Simulation summary

## gamma''-NbNi3 in I4/mmm, compare: structure
GGA-PBE results
E<sub>g</sub> (PBE): 0.00 eV

## YNi2RhPt2 in Cmmm, compare: mixture
GGA-PBE results
E<sub>g</sub> (PBE): 0.00 eV

## cubic CoNiBe<sub>2</sub> in Fm-3m, compare: elements
GGA-PBE results
E<sub>g</sub> (PBE): 0.00 eV

## tetragonal Li<sub>2</sub>TmTl<sub>5</sub> in P4/mmm, compare: mixture
GGA-PBE results
remark: 4f levels left out
E<sub>g</sub> (PBE): 0.00 eV

## Heusler MgNi<sub>2</sub>Sn, compare: unasked
GGA-PBE results
E<sub>g</sub> (PBE): 0.00 eV